Relaxed structures from a DFT study of Au on Ga's site in GaAl7N8 (Cm)

They can include metastable forms and reference structures, such as a clean host or a free molecule. Learned potentials proposed many of the starting structures, and made any amorphous part.

A periodic cell (Al28AuGa3N32, atomic moments summing to 1.5 μB), relaxed in r2SCAN with forces of up to 0.13 eV/Å left:
64
Lattice="-5.0094 -6.2314 -5.3961 5.0094 -6.2314 5.3961 -5.0098 -6.2314 5.3975" pbc="T T T"
Al -5.017 -7.798 -2.641
Al -7.521 -9.355 -1.801
N -4.373 -9.363 -1.821
Al -2.484 -9.35 -1.797
N -4.413 -6.23 -1.79
Al -2.51 -6.229 -1.796
Al -2.484 -3.109 -1.796
Al -4.998 -12.461 0.003
N -2.14 -12.463 0.005
Ga -5.016 -9.363 -0.009
N -1.896 -9.355 0.006
N -6.964 -9.347 -0.002
Al -4.993 -6.23 0.007
N -1.955 -6.23 0.003
Ga -0.006 -6.23 -0.001
N -1.896 -3.106 0.006
Al -7.482 -10.899 0.926
N -4.412 -10.934 0.937
Al -2.521 -10.878 0.93
N -4.39 -7.785 0.876
Al -2.5 -7.795 0.9
N 0.623 -7.807 0.915
Al -2.501 -4.666 0.9
N 0.622 -4.652 0.916
N 0.665 -10.735 1.048
N 0.666 -1.723 1.048
Al -5.008 -7.809 2.645
N -6.892 -14.014 2.722
Al -5 -14.014 2.717
N -1.902 -14.025 2.717
N -6.892 -10.907 2.721
Al -5 -10.908 2.718
N -1.903 -10.897 2.716
N -1.876 -7.809 2.687
Al 0.013 -7.795 2.692
N -1.877 -4.652 2.687
Al 0.013 -4.664 2.693
Al -0.008 -10.894 2.756
N -4.301 -6.23 3.263
N -4.414 -15.583 3.595
N -4.378 -12.461 3.568
Al -2.488 -12.461 3.605
N -4.415 -9.338 3.595
Al -2.512 -9.336 3.596
N 0.635 -9.328 3.573
Al -2.451 -6.23 3.55
N 0.58 -6.23 3.586
Al 2.482 -6.23 3.561
Au -4.965 -6.229 5.28
Al -5.008 -15.563 5.394
N -1.892 -12.46 5.402
Al -5.007 -9.36 5.394
N -1.954 -9.343 5.394
Ga -0.006 -9.328 5.386
N -1.915 -6.229 5.391
Al -2.498 -14.015 6.294
Al -2.499 -10.905 6.294
N 0.619 -10.906 6.272
Al -2.472 -7.792 6.322
N 0.597 -7.757 6.332
Al 2.488 -7.815 6.327
Al 0.002 -10.881 8.042
N -1.897 -14.017 8.088
N -1.897 -10.905 8.088

A periodic cell (Al28AuGa3N32, charge +2, atomic moments summing to 1.5 μB), relaxed in r2SCAN with forces of up to 0.17 eV/Å left:
64
Lattice="-5.0094 -6.2314 -5.3961 5.0094 -6.2314 5.3961 -5.0098 -6.2314 5.3975" pbc="T T T"
Al -5.029 -7.803 -2.624
N -4.378 -9.361 -1.828
Al -2.488 -9.346 -1.803
N -4.412 -6.23 -1.81
Al -2.505 -6.229 -1.802
Al -2.488 -3.113 -1.803
Au -9.97 -12.462 0.017
N -6.968 -12.461 0.003
Al -5.018 -12.461 0
N -2.018 -12.461 0.005
N -6.958 -9.341 -0.004
Ga -5.005 -9.349 -0.008
N -1.902 -9.341 -0.002
Al -4.999 -6.229 -0.001
N -1.951 -6.23 -0.007
N -1.901 -3.119 -0.002
Al -7.452 -10.876 0.922
N -4.399 -10.942 0.918
Al -2.517 -10.84 0.939
N -4.388 -7.762 0.9
Al -2.498 -7.781 0.897
N 0.626 -7.8 0.924
Al -2.498 -4.678 0.897
N 0.626 -4.66 0.924
N 0.641 -10.712 1.001
N 0.641 -1.748 1.001
N -6.9 -14.016 2.705
Al -4.996 -14.005 2.706
N -1.901 -14.024 2.707
N -6.9 -10.905 2.705
Al -4.996 -10.917 2.706
N -1.901 -10.898 2.707
Al -5.025 -7.844 2.651
N -1.89 -7.796 2.693
Al 0.011 -7.792 2.696
N -1.89 -4.663 2.694
Al 0.011 -4.668 2.696
Al -0.019 -10.888 2.773
N -4.35 -6.23 3.387
Al 2.483 -6.229 3.525
N -4.414 -15.572 3.589
Al -2.509 -15.582 3.593
N -4.382 -12.461 3.561
Al -2.491 -12.461 3.604
N -4.414 -9.35 3.589
Al -2.509 -9.341 3.593
N 0.632 -9.33 3.568
Al -2.427 -6.23 3.559
N 0.591 -6.23 3.604
Al -5.026 -15.5 5.363
Ga -5.017 -12.461 5.388
N -1.89 -12.461 5.395
Al -5.026 -9.423 5.363
N -1.948 -9.349 5.392
Ga 0.004 -9.342 5.388
Al -2.493 -14.007 6.291
Al -2.493 -10.915 6.291
N 0.622 -10.929 6.297
Al 2.492 -7.851 6.335
Al -2.443 -7.815 6.318
N 0.611 -7.75 6.314
Al -0.016 -10.847 8.047
N -1.897 -14.018 8.093
N -1.897 -10.903 8.093

A periodic cell (Al28AuGa3N32, charge +4), relaxed in r2SCAN with forces of up to 0.25 eV/Å left:
64
Lattice="-5.0094 -6.2314 -5.3961 5.0094 -6.2314 5.3961 -5.0098 -6.2314 5.3975" pbc="T T T"
Al -5.005 -7.811 -2.6
N -4.375 -9.357 -1.788
Al -2.513 -9.334 -1.788
Al -2.511 -6.228 -1.758
Al -2.493 -3.113 -1.762
N -4.42 -6.242 -1.74
N -6.8 -12.503 0.038
N -2.365 -12.389 0.038
N -6.981 -9.34 0.026
Ga -5.005 -9.257 -0.015
N -1.946 -9.334 0.044
N -1.958 -6.218 0.042
Ga -0.019 -6.19 0.049
N -1.907 -3.089 0.031
Al -0.004 -3.109 0.061
Au -0.39 -12.633 0.428
Al -6.835 -10.917 0.95
N 0.612 -7.846 0.928
Al -2.523 -7.747 0.949
Al -2.489 -4.651 0.926
N 0.625 -4.632 0.935
N -4.596 -10.88 1.001
Al -2.645 -10.818 0.976
N -4.4 -7.735 0.963
N 0.734 -1.705 1.08
N -1.897 -14.014 2.728
Al -5.02 -13.947 2.714
N -1.957 -10.883 2.735
Al -5.084 -7.907 2.654
N -1.893 -7.807 2.717
Al 0.004 -7.839 2.681
N -1.873 -4.623 2.715
Al 0.019 -4.622 2.689
N -6.888 -14.005 2.768
N -6.899 -10.903 2.778
Al -4.993 -10.889 2.858
Al -0.146 -10.934 3.028
N -4.26 -6.198 3.384
N 0.626 -9.372 3.541
Al -2.505 -15.571 3.623
N -4.418 -15.529 3.588
N -4.381 -12.454 3.62
Al -2.51 -12.485 3.645
Al -2.032 -6.21 3.61
N 0.499 -6.238 3.56
Al 2.408 -6.211 3.564
N -4.423 -9.294 3.666
Al -2.536 -9.304 3.654
N -4.241 -5.665 4.475
Al -5.158 -15.298 5.235
N -1.903 -12.465 5.429
N -1.942 -9.352 5.419
Ga -0.02 -9.329 5.398
Al 0.152 -6.267 5.413
Al -0.014 -12.459 5.463
Al -2.512 -14.014 6.317
Al -2.511 -10.909 6.301
N 0.625 -10.912 6.308
Al -2.419 -7.792 6.358
N 0.577 -7.796 6.357
Al 2.426 -7.844 6.362
Al -0.084 -10.681 7.966
N -1.922 -13.994 8.136
N -1.908 -10.904 8.122

A periodic cell (Al28AuGa3N32, charge -2), relaxed in r2SCAN with forces of up to 0.25 eV/Å left:
64
Lattice="-5.0094 -6.2314 -5.3961 5.0094 -6.2314 5.3961 -5.0098 -6.2314 5.3975" pbc="T T T"
Al -4.995 -7.809 -2.7
Al -7.522 -9.362 -1.806
N -4.378 -9.375 -1.813
Al -2.491 -9.361 -1.799
N -4.419 -6.242 -1.792
Al -2.519 -6.241 -1.8
Al -2.491 -3.121 -1.8
Ga -5.025 -9.356 -0.003
N -1.907 -9.357 0.007
N -6.958 -9.347 -0.017
Al -4.999 -6.241 0.007
N -1.965 -6.242 0.004
Ga -0.01 -6.241 -0.009
N -1.909 -3.125 0.007
Al -7.497 -10.921 0.907
Al -2.542 -10.896 0.917
N -4.402 -7.783 0.895
Al -2.512 -7.805 0.909
N 0.611 -7.811 0.894
Al -2.513 -4.677 0.907
N 0.61 -4.67 0.893
N -4.444 -10.903 0.96
N 0.717 -10.708 1.036
N 0.727 -1.785 1.047
N -6.891 -14.023 2.732
Al -5.011 -14.037 2.723
N -1.899 -14.038 2.705
N -6.894 -10.922 2.73
Al -5.013 -10.907 2.723
N -1.898 -10.907 2.705
Al 0.016 -10.906 2.691
Al -4.999 -7.779 2.703
N -1.872 -7.828 2.684
Al 0.01 -7.814 2.675
N -1.872 -4.653 2.683
Al 0.01 -4.666 2.674
N -4.234 -6.237 3.285
N 0.549 -6.24 3.535
N -4.414 -15.593 3.597
N -4.375 -12.472 3.557
Al -2.48 -12.472 3.587
N -4.413 -9.352 3.597
Al -2.511 -9.352 3.591
N 0.632 -9.339 3.578
Al -2.436 -6.24 3.586
Al 2.467 -6.24 3.574
Au 4.785 -6.272 5.289
Al -4.997 -15.617 5.408
N -1.9 -12.471 5.393
N -1.945 -9.366 5.379
Ga -0.012 -9.356 5.39
Al -4.998 -9.325 5.407
N -1.846 -6.241 5.399
Al 0.102 -6.24 5.399
N 2.593 -6.235 5.398
Al -2.511 -14.033 6.287
Al -2.512 -10.91 6.288
N 0.608 -10.93 6.289
Al -2.48 -7.794 6.305
Al 2.471 -7.811 6.311
N 0.567 -7.809 6.355
N -1.907 -14.028 8.078
N -1.906 -10.915 8.079
Al 0.011 -10.931 8.095

A periodic cell (Al28AuGa3N32, charge -1, atomic moments summing to 0.8 μB), relaxed in r2SCAN with forces of up to 0.21 eV/Å left:
64
Lattice="-5.0094 -6.2314 -5.3961 5.0094 -6.2314 5.3961 -5.0098 -6.2314 5.3975" pbc="T T T"
Al -5.006 -7.803 -2.68
Al -7.525 -9.363 -1.807
N -4.378 -9.371 -1.829
Al -2.487 -9.365 -1.8
N -4.418 -6.242 -1.792
Al -2.515 -6.241 -1.799
Al -2.487 -3.117 -1.801
Ga -5.024 -9.357 -0.011
N -1.901 -9.367 0.007
N -6.963 -9.349 -0.014
Al -4.998 -6.242 0.005
N -1.958 -6.24 0.003
Ga -0.007 -6.241 -0.007
N -1.9 -3.111 0.007
Al -7.463 -10.925 0.91
N -4.447 -10.912 0.95
Al -2.556 -10.898 0.919
N -4.396 -7.785 0.886
Al -2.507 -7.806 0.904
N 0.616 -7.824 0.904
Al -2.506 -4.675 0.903
N 0.617 -4.658 0.904
N 0.714 -10.75 1.031
N 0.724 -1.734 1.03
N -6.893 -14.026 2.73
Al -5.011 -14.036 2.722
N -1.902 -14.036 2.701
N -6.895 -10.92 2.729
Al -5.012 -10.911 2.721
N -1.903 -10.908 2.703
Al 0.002 -10.911 2.718
Al -4.999 -7.788 2.677
N -1.882 -7.825 2.685
Al -0.001 -7.812 2.681
N -1.883 -4.657 2.684
Al -0.002 -4.67 2.68
N -4.276 -6.244 3.323
N 0.545 -6.241 3.54
N -4.417 -15.6 3.595
N -4.378 -12.473 3.559
Al -2.485 -12.472 3.59
Al -2.515 -9.351 3.59
N -4.418 -9.348 3.595
N 0.632 -9.343 3.568
Al -2.458 -6.242 3.578
Al 2.45 -6.24 3.558
Al -5.001 -15.601 5.396
N -1.899 -12.472 5.394
N -1.95 -9.365 5.382
Ga -0.012 -9.357 5.385
Al -4.999 -9.343 5.395
Au 4.836 -6.251 5.391
N -1.858 -6.241 5.391
Al 0.076 -6.239 5.392
N 2.652 -6.235 5.381
Al -2.503 -14.031 6.29
Al -2.503 -10.914 6.29
N 0.614 -10.93 6.282
Al -2.447 -7.791 6.306
N 0.563 -7.8 6.345
Al 2.455 -7.809 6.313
N -1.902 -14.025 8.083
N -1.901 -10.92 8.082
Al 0.011 -10.928 8.073

A periodic cell (Al28AuGa3N32, charge +1, atomic moments summing to 2.3 μB), relaxed in r2SCAN with forces of up to 0.16 eV/Å left:
64
Lattice="-5.0094 -6.2314 -5.3961 5.0094 -6.2314 5.3961 -5.0098 -6.2314 5.3975" pbc="T T T"
Al -5.018 -7.802 -2.644
N -4.374 -9.36 -1.83
Al -2.485 -9.348 -1.801
N -4.413 -6.23 -1.807
Al -2.506 -6.23 -1.803
Al -2.485 -3.111 -1.801
N -6.92 -12.461 0.002
Al -4.999 -12.461 0.002
N -6.954 -9.336 -0.007
Ga -5.01 -9.345 -0.008
N -1.899 -9.347 0.002
Al -4.998 -6.23 -0.002
N -1.95 -6.23 -0.005
N -1.899 -3.112 0.003
Al -7.447 -10.889 0.916
N -4.416 -10.927 0.927
Al -2.536 -10.859 0.928
N -4.386 -7.76 0.902
Al -2.496 -7.785 0.899
N 0.625 -7.803 0.921
Al -2.496 -4.674 0.899
N 0.625 -4.656 0.921
N 0.679 -10.723 1.003
N 0.679 -1.737 1.003
N -6.896 -14.017 2.715
Al -5.002 -14.01 2.71
N -1.897 -14.024 2.701
N -6.896 -10.905 2.715
Al -5.002 -10.913 2.71
N -1.897 -10.897 2.7
Al -5.016 -7.828 2.661
N -1.887 -7.802 2.69
Al 0.007 -7.794 2.694
N -1.887 -4.657 2.691
Al 0.006 -4.666 2.694
Al -0.009 -10.889 2.752
N -4.316 -6.23 3.387
Al 2.463 -6.23 3.542
N -4.413 -15.575 3.592
Al -2.508 -15.58 3.593
N -4.377 -12.461 3.561
Al -2.486 -12.461 3.596
N -4.413 -9.347 3.593
Al -2.508 -9.342 3.593
N 0.635 -9.331 3.566
Al -2.42 -6.23 3.573
N 0.572 -6.23 3.588
Al -5.015 -15.526 5.376
Ga -5.013 -12.461 5.39
N -1.891 -12.461 5.393
Al -5.015 -9.397 5.376
N -1.945 -9.355 5.389
Ga -0.001 -9.346 5.388
N 2.865 -6.229 5.394
Au 4.999 -6.23 5.391
Al -2.494 -14.01 6.292
Al -2.494 -10.912 6.292
N 0.623 -10.931 6.298
Al -2.437 -7.802 6.313
N 0.593 -7.764 6.323
Al 2.473 -7.831 6.325
N -1.895 -14.014 8.094
N -1.896 -10.909 8.094
Al -0.007 -10.863 8.057

A periodic cell (Al28AuGa3N32, charge +3, atomic moments summing to 0.8 μB), relaxed in r2SCAN with forces of up to 0.16 eV/Å left:
64
Lattice="-5.0094 -6.2314 -5.3961 5.0094 -6.2314 5.3961 -5.0098 -6.2314 5.3975" pbc="T T T"
Al -5.04 -7.791 -2.605
N -4.38 -9.355 -1.834
Al -2.488 -9.346 -1.803
N -4.411 -6.23 -1.799
Al -2.504 -6.229 -1.798
Al -2.488 -3.113 -1.803
N -6.961 -9.345 -0.003
Ga -5.006 -9.35 -0.009
N -1.903 -9.345 0
Al -5.005 -6.23 0.003
N -1.947 -6.23 -0.004
Ga -0.014 -6.23 -0.016
N -1.903 -3.115 0
Al -7.425 -10.887 0.927
N -4.399 -10.941 0.917
Al -2.521 -10.838 0.944
N -4.388 -7.762 0.9
Al -2.497 -7.781 0.897
N 0.627 -7.813 0.927
Al -2.497 -4.679 0.897
N 0.627 -4.647 0.927
N 0.644 -10.767 1.002
N 0.644 -1.692 1.003
Al -5.037 -7.857 2.639
N -6.899 -14.016 2.711
Al -4.995 -14.003 2.708
N -1.905 -14.023 2.709
N -6.899 -10.906 2.71
Al -4.995 -10.919 2.709
N -1.905 -10.899 2.709
N -1.894 -7.799 2.693
Al 0.006 -7.795 2.701
N -1.894 -4.661 2.693
Al 0.006 -4.665 2.701
Al -0.03 -10.9 2.791
N -4.355 -6.23 3.397
Al 2.482 -6.23 3.512
N -4.415 -15.577 3.589
Al -2.511 -15.582 3.593
N -4.383 -12.461 3.565
Al -2.496 -12.461 3.608
N -4.416 -9.345 3.589
Al -2.511 -9.34 3.593
N 0.63 -9.336 3.562
Al -2.41 -6.23 3.557
N 0.591 -6.23 3.598
Al -5.038 -15.505 5.351
N -1.896 -12.461 5.397
Al -5.037 -9.417 5.351
N -1.952 -9.345 5.393
Ga 0.004 -9.341 5.387
Au -4.938 -6.23 5.386
N -1.945 -6.23 5.392
Al -0.001 -6.23 5.392
N 3.006 -6.23 5.389
Al -2.489 -14.009 6.291
Al -2.489 -10.913 6.291
N 0.621 -10.929 6.296
Al 2.488 -7.853 6.34
Al -2.416 -7.804 6.323
N 0.611 -7.751 6.313
Al -0.028 -10.834 8.035
N -1.9 -14.021 8.091
N -1.901 -10.901 8.091

A periodic cell (Al28AuGa3N32, atomic moments summing to 1.5 μB), relaxed in r2SCAN with forces of up to 0.10 eV/Å left:
64
Lattice="-5.0094 -6.2314 -5.3961 5.0094 -6.2314 5.3961 -5.0098 -6.2314 5.3975" pbc="T T T"
Al -5.029 -7.779 -2.7
N -4.396 -9.345 -1.866
Al -2.505 -9.343 -1.829
N -4.437 -6.219 -1.816
Al -2.531 -6.222 -1.825
Au -0.173 -12.352 0.033
N -1.916 -9.351 -0.023
N -6.957 -9.326 -0.046
Ga -5.024 -9.331 -0.039
N -1.977 -6.229 -0.024
N -1.929 -3.116 -0.024
Al -7.446 -10.888 0.893
N -4.44 -10.91 0.907
Al -2.556 -10.891 0.877
N -4.409 -7.753 0.889
Al -2.519 -7.79 0.881
N 0.596 -7.793 0.88
Al -2.525 -4.671 0.879
N 0.592 -4.629 0.879
N 0.745 -10.7 1.004
N 0.672 -1.692 0.964
N -6.918 -14.007 2.696
Al -5.031 -14.013 2.693
N -1.919 -14.019 2.663
N -6.897 -10.905 2.706
Al -5.018 -10.901 2.689
N -1.911 -10.895 2.663
Al -0.003 -10.881 2.695
Al -5.041 -7.8 2.663
N -1.913 -7.796 2.67
Al -0.023 -7.791 2.656
N -1.917 -4.651 2.668
Al -0.027 -4.652 2.654
N -4.342 -6.229 3.393
N -4.391 -12.457 3.532
N 0.524 -6.221 3.52
Al 2.42 -6.238 3.509
N -4.435 -15.573 3.576
Al -2.53 -15.572 3.565
Al -2.498 -12.457 3.562
N -4.434 -9.338 3.568
Al -2.532 -9.339 3.561
N 0.605 -9.322 3.553
Al 2.498 -9.341 3.567
Al -2.459 -6.223 3.576
N 2.725 -6.27 5.324
Al -5.012 -15.561 5.376
N -1.92 -12.453 5.367
Al -0.015 -12.456 5.38
Ga -5.038 -12.447 5.361
Al -5.038 -9.339 5.355
N -1.977 -9.342 5.359
Ga -0.037 -9.348 5.369
N -1.878 -6.22 5.373
Al 0.042 -6.231 5.36
Al -2.521 -14.015 6.257
Al -2.526 -10.897 6.262
N 0.593 -10.929 6.289
Al -2.468 -7.768 6.28
N 0.55 -7.781 6.315
Al 2.434 -7.826 6.28
N -1.927 -14.019 8.052
N -1.928 -10.905 8.061
Al -0.031 -10.881 8.062

A periodic cell (Al28AuGa3N32, charge -1, atomic moments summing to 0.8 μB), relaxed in r2SCAN with forces of up to 0.26 eV/Å left:
64
Lattice="-5.0094 -6.2314 -5.3961 5.0094 -6.2314 5.3961 -5.0098 -6.2314 5.3975" pbc="T T T"
Al -5.013 -7.805 -2.681
N -4.399 -9.372 -1.807
Al -2.509 -9.351 -1.793
N -4.437 -6.236 -1.777
Al -2.536 -6.236 -1.788
N -6.932 -12.462 0.012
Al -5.007 -12.46 0.014
N -2.223 -12.439 0.012
Ga -5.043 -9.365 -0.002
N -6.988 -9.349 0.007
N -1.925 -9.344 0.013
Al -0.019 -9.344 0.012
Al -5.013 -6.236 0.021
N -1.983 -6.23 0.014
Ga -0.03 -6.233 0.005
N -1.914 -3.109 0.017
Al 0.002 -3.114 0.023
Al -7.524 -10.904 0.939
Al -2.548 -10.875 0.934
N -4.418 -7.792 0.889
Al -2.528 -7.795 0.913
N 0.597 -7.801 0.918
Al -2.523 -4.664 0.917
N 0.599 -4.672 0.917
N -4.445 -10.926 0.955
N 0.674 -1.761 1.041
N 0.644 -10.683 1.09
N -6.908 -14.015 2.732
Al -5.022 -14.02 2.724
N -1.914 -14.027 2.721
N -6.915 -10.912 2.738
Al -5.025 -10.913 2.731
N -1.924 -10.898 2.725
Al -5.025 -7.818 2.67
N -1.89 -7.818 2.696
Al -0.005 -7.802 2.697
N -1.897 -4.658 2.703
Al -0.007 -4.668 2.694
Al -0.024 -10.89 2.765
N -4.301 -6.263 3.26
N -4.43 -15.581 3.604
Al -2.529 -15.587 3.603
N -4.394 -12.468 3.574
Al -2.501 -12.465 3.608
N -4.434 -9.354 3.605
Al -2.532 -9.341 3.607
N 0.618 -9.325 3.599
Al 2.505 -9.342 3.614
Al -2.475 -6.244 3.574
N 0.552 -6.234 3.586
Al 2.459 -6.225 3.58
N -1.913 -12.466 5.409
N -1.96 -9.352 5.396
Ga -0.022 -9.334 5.409
Al -2.527 -14.02 6.303
Al -2.522 -10.905 6.3
N 0.598 -10.914 6.296
Al -2.523 -7.802 6.325
N 0.583 -7.76 6.346
Al 2.483 -7.799 6.327
N -1.921 -14.019 8.098
N -1.92 -10.906 8.091
Al -0.013 -10.909 8.087
Au -0.046 -12.355 10.675

A periodic cell (Al56AuGa7N64, atomic moments summing to 1.5 μB), relaxed in r2SCAN with forces of up to 0.10 eV/Å left:
128
Lattice="-10.0192 -6.2314 0.0014 10.0192 -6.2314 -0.0014 -0.0004 -6.2314 10.7936" pbc="T T T"
N -1.904 -9.349 0.007
Al -0.001 -9.337 0.002
N -1.96 -6.231 0
Ga -0.004 -6.23 0
N 3.109 -6.232 0.004
Al 5.019 -6.231 0.003
N 7.891 -6.23 0.007
N -1.905 -3.113 0.005
Al -2.52 -10.881 0.931
Al 2.532 -10.901 0.924
Al -7.481 -7.791 0.92
N -4.397 -7.754 0.923
Al -2.502 -7.79 0.909
N 0.613 -7.812 0.92
Al 2.506 -7.786 0.907
N 5.607 -7.765 0.931
Al 7.499 -7.812 0.927
N -4.397 -4.707 0.923
Al -2.502 -4.671 0.908
Al 2.506 -4.676 0.905
N 5.608 -4.696 0.931
N 0.613 -4.644 0.918
N 0.661 -10.746 1.047
N 0.663 -1.707 1.032
Al -0.013 -14.015 2.742
Al -5.019 -10.904 2.71
N -1.908 -10.902 2.715
Al -0.013 -10.903 2.749
N 3.13 -10.914 2.713
N -6.89 -7.78 2.712
Al -4.997 -7.785 2.708
N -1.899 -7.796 2.702
Al 0.005 -7.795 2.701
N 3.103 -7.789 2.704
Al 5 -7.79 2.708
N 8.112 -7.791 2.711
Al -4.997 -4.677 2.708
N -1.899 -4.667 2.701
Al 0.004 -4.667 2.699
N 3.103 -4.675 2.703
Al -2.503 -12.463 3.605
N 0.594 -12.462 3.62
Al 2.501 -12.462 3.599
Al 2.519 -9.353 3.6
Al -7.499 -9.341 3.6
N -4.418 -9.346 3.6
Al -2.518 -9.345 3.6
N 0.624 -9.344 3.575
N 5.603 -9.347 3.599
Al 7.502 -9.348 3.597
N -4.373 -6.231 3.565
Al -2.479 -6.231 3.6
N 0.588 -6.23 3.587
Al 2.489 -6.232 3.594
N 5.623 -6.231 3.563
N 0.624 -3.114 3.567
N -1.904 -12.464 5.403
Al 0.002 -12.464 5.414
N 3.054 -12.464 5.399
Ga 5.006 -12.463 5.396
N -1.963 -9.35 5.396
Ga -0.009 -9.358 5.391
N 3.11 -9.354 5.399
N -6.91 -9.342 5.399
Al -5.007 -9.347 5.399
Al 5.013 -9.348 5.397
N 8.058 -9.346 5.394
Ga 10.012 -9.338 5.387
N -1.9 -6.232 5.4
Al 0.01 -6.233 5.39
N 3.048 -6.232 5.396
Ga 5 -6.232 5.401
Al -2.501 -14.019 6.305
N 0.612 -13.988 6.327
Al 2.507 -14.024 6.305
Al -7.514 -10.897 6.298
N -4.392 -10.872 6.318
Al -2.502 -10.909 6.305
N 0.613 -10.94 6.327
Al 2.507 -10.903 6.305
N 5.623 -10.872 6.319
Al 7.515 -10.909 6.297
N -4.398 -7.822 6.32
Al -2.506 -7.787 6.297
N 0.614 -7.781 6.276
Al 2.504 -7.8 6.297
N 5.629 -7.822 6.316
N 0.614 -4.684 6.278
Al -0.003 -7.809 8.045
Al -0.001 -4.662 8.048
N -1.897 -14.02 8.101
Al 0.004 -14.021 8.103
N 3.108 -14.026 8.099
N -6.885 -10.887 8.088
Al -4.996 -10.898 8.094
N -1.898 -10.909 8.101
Al 0.004 -10.91 8.102
N 3.109 -10.903 8.099
Al 5.006 -10.902 8.095
N 8.12 -10.911 8.089
Al -5.014 -7.794 8.096
N -1.901 -7.788 8.089
N 3.137 -7.812 8.085
Al 5.026 -7.799 8.092
N 0.712 -6.241 8.674
Al -7.463 -12.466 8.948
Al -2.484 -15.586 8.995
N 0.591 -15.588 8.993
Al 2.498 -15.583 8.989
N -4.417 -12.464 8.992
Al -2.511 -12.464 8.991
N 0.626 -12.465 8.959
Al 2.524 -12.464 8.996
N 5.587 -12.464 8.985
Al 7.49 -12.465 8.963
N 5.643 -9.352 8.957
N -4.378 -9.344 8.958
Al -2.486 -9.343 8.993
N 0.592 -9.343 8.989
Al 2.5 -9.346 8.986
Au 0.045 -6.217 10.67
N 3.057 -15.579 10.79
N -6.922 -12.461 10.784
Al -5.002 -12.462 10.792
Al -0.002 -9.355 10.788
Ga -5.013 -9.349 10.789
N 3.058 -9.347 10.788
Ga 5.008 -9.345 10.787

A periodic cell (Al56AuGa7N64, charge +2, atomic moments summing to 1.5 μB), relaxed in r2SCAN with forces of up to 0.11 eV/Å left:
128
Lattice="-10.0192 -6.2314 0.0014 10.0192 -6.2314 -0.0014 -0.0004 -6.2314 10.7936" pbc="T T T"
N -1.912 -9.337 0.003
N -6.981 -6.232 0.002
Al -5.007 -6.231 0
N 3.109 -6.232 0.001
Al 5.005 -6.231 -0.002
N 8.033 -6.232 -0.002
N -1.912 -3.127 0.003
Al 2.566 -10.876 0.932
Al -2.505 -10.849 0.941
Al -7.453 -7.819 0.934
N -4.42 -7.757 0.924
Al -2.518 -7.78 0.913
N 0.613 -7.807 0.928
Al 2.505 -7.777 0.909
Al 7.514 -7.846 0.94
N 5.636 -7.749 0.919
N -4.42 -4.706 0.923
Al -2.519 -4.684 0.913
N 0.613 -4.657 0.928
Al 2.505 -4.686 0.908
N 5.636 -4.714 0.918
N 0.645 -10.727 1.014
N 0.645 -1.738 1.017
N -1.902 -10.899 2.712
N 3.116 -10.911 2.714
Al 5.017 -10.906 2.715
N -6.903 -7.784 2.716
Al -5.002 -7.788 2.716
N -1.906 -7.794 2.7
Al -0.006 -7.785 2.704
N 3.111 -7.785 2.697
Al 5.008 -7.784 2.709
N 8.117 -7.795 2.712
N -1.906 -4.669 2.7
Al -0.007 -4.678 2.704
N 3.111 -4.678 2.697
Al 5.008 -4.678 2.709
Al -0.021 -14.03 2.78
Al -0.02 -10.896 2.779
Al -2.501 -12.463 3.61
N 0.592 -12.463 3.608
Al 2.501 -12.463 3.607
Al -7.489 -9.353 3.605
N -4.418 -9.35 3.598
Al 7.499 -9.357 3.604
Al -2.52 -9.338 3.605
N 0.63 -9.336 3.568
Al 2.529 -9.342 3.604
N 5.601 -9.343 3.597
N -4.386 -6.231 3.565
Al -2.492 -6.231 3.599
N 0.589 -6.231 3.595
Al 2.495 -6.231 3.593
N 5.632 -6.231 3.561
N 0.631 -3.128 3.569
Ga -0.01 -15.571 5.4
N -1.904 -12.463 5.402
Al 0.001 -12.462 5.415
N 3.049 -12.463 5.401
Ga 5.001 -12.462 5.398
Ga -0.01 -9.354 5.399
N -6.91 -9.345 5.401
Al -5.007 -9.346 5.4
N -1.958 -9.35 5.399
N 3.108 -9.349 5.399
Al 5.012 -9.347 5.399
N 8.062 -9.344 5.398
N -1.905 -6.231 5.399
Al -0.001 -6.231 5.389
N 3.049 -6.231 5.394
Ga 5.002 -6.231 5.397
Al -2.508 -14.015 6.305
N 0.612 -13.989 6.324
Al 2.508 -14.024 6.303
Al -7.506 -10.898 6.293
N -4.398 -10.873 6.319
Al -2.507 -10.91 6.305
N 0.612 -10.935 6.323
Al 2.508 -10.901 6.304
N 5.621 -10.873 6.321
Al 7.508 -10.907 6.289
N -4.398 -7.82 6.322
Al -2.511 -7.787 6.29
N 0.618 -7.76 6.303
Al 2.512 -7.796 6.292
N 5.621 -7.82 6.317
N 0.618 -4.702 6.302
Al -0.024 -17.077 8.049
Al -0.024 -7.848 8.049
N -1.906 -14.015 8.101
Al -0.006 -14.007 8.095
N 3.109 -14.023 8.1
N -6.905 -10.89 8.092
Al -5.003 -10.898 8.091
N -1.905 -10.911 8.101
Al -0.006 -10.918 8.094
N 3.109 -10.903 8.101
Al 5.004 -10.901 8.093
N 8.115 -10.901 8.093
Al -5.015 -7.793 8.093
N -1.905 -7.793 8.094
N 3.113 -7.804 8.091
Al 5.016 -7.796 8.089
N 0.657 -6.23 8.768
Al 7.495 -12.463 8.925
Al -2.502 -15.57 8.991
N 0.586 -15.574 8.995
Al 2.496 -15.572 8.986
Al -7.437 -12.463 8.952
N -4.441 -12.463 8.997
Al -2.526 -12.463 8.989
N 0.619 -12.463 8.962
Al 2.516 -12.463 8.993
N 5.609 -12.463 9
Al -2.501 -9.355 8.991
N 0.586 -9.351 8.995
Al 2.496 -9.354 8.986
N -4.391 -9.344 8.957
N 5.627 -9.349 8.956
N 3.053 -15.569 10.789
Al -0.022 -15.513 10.774
Au -9.932 -12.467 10.768
N -1.972 -12.463 10.79
Ga -0.018 -12.463 10.79
Al -0.022 -9.414 10.774
N 3.053 -9.357 10.789
Ga 5.009 -9.353 10.784
Ga -5.01 -9.341 10.785
